Simulation summary

Task: estimate the OFR2 result for LaFeCN (space group P4/nmm) (at 20 GPa).
Answer: mean density of states in a window of roughly ±0.2 eV centred on E_F 0.372 states/eV per atom

Task: estimate the PET-OMAD-S+D3(BJ) (machine-learned potential) result for C6H10S2 (space group P2_1/c, no. 14) (biaxial ε_∥ = -0.75%, (001) plane).
Answer: energy difference ΔE with respect to the unstrained lattice 0.066 meV atom⁻¹ and mean in-plane normal stress in the tension-positive convention -0.156 GPa

Q: What does DFT-r2SCAN give for Sr2Ni2SnSi3 (space group Cm, no. 8) (-1.5% uniaxial deformation along [100])?
A: The longest Sr bond length in the first coordination shell is 3.661 Å and the mean transverse strain ε_trans is 0.344 %.

Q: What does DFT-PBEsol give for CdHgZn2S4 (space group I-42m, no. 121) (+1% uniaxial deformation along [001])?
A: The energy difference ΔE with respect to the unstrained lattice is 0.267 meV atom⁻¹ and the uniaxial stress (tension positive) is 0.423 GPa.